DFT results

formula; symmetry; case; method; remark; E_surf [J/m²]
(110) B2 GdZn surface; -; 7.7 Å film; DFT-PBE; -; 1.0
(11-20) Al4P3As surface; R3m, #160; 3.9 Å film; DFT-PBE; -; 0.7
(110) CdHgTe2 surface; Pmc21, #26; 8.0 Å film; PET-OMat-S (machine-learned potential); -; 0.1
(010) TaNb2C3 surface; Immm, #71; 4.5 Å film; DFT-PBE; -; 1.6
(11-20) AgAlO2 surface; P63/mmc, #194; 7.2 Å film; MACE-MPA-0 (machine-learned potential); -; 1.1
(10-10) HfZrC2 surface; R-3m, #166; 5.7 Å film; DFT (LDA); doubtful: it includes the strain energy of another functional's geometry; 4.2
CdBeSeTe; P3m1; (11-20) surface, 8.3 Å film; DFT-PBE; -; 0.2
(100) Si3C2Ge surface; I-4m2, #119; 4.9 Å film; revPBE+D3(BJ); doubtful: it includes the strain energy of another functional's geometry; 1.9
TiAl2; Cmmm; (010) surface, 12.2 Å film; PET-OMAD-S (machine-learned potential); -; 1.7
(11-20) TaWN2 surface; P3m1, #156; 6.1 Å film; DFT-PBEsol; doubtful: it includes the strain energy of another functional's geometry; 1.5
(010) GeSiN2O surface; Cc, #9; 11.3 Å film; DFT-PBE; doubtful: it includes the strain energy of another functional's geometry; 1.7
(001) B1 PbTe surface; -; 16.1 Å film; CHGNet 0.3.0 (machine-learned potential); -; 0.1